First-principles data

compound; case; functional; remark; spin moment change Δm_s of the FM slab on coating [μB per molecule]
bare Ni(111); ordered monolayer of the phosphonic acid C11H23O3P (R-PO(OH)2 → RPO3H* + ½ H2, R = undec-10-enyl), 3.85 molecules per nm², 1 per cell; optB88-vdW on rev-vdW-DF2 geometries; "not checked against measurements; uncertain by about 0.2 μB"; 0.2